Computed values

4H-SiC (P63mc), O on C's site next to interstitial H, 4H polytype, charge +1, C1 symmetry / RPBE at r2SCAN's lattice (remark: the structure may be metastable in r2SCAN) / bond length H-Si (the shortest at the defect): 1.525 Å / mean distance from O to 2 Si neighbours (for the defect's O): 1.778 Å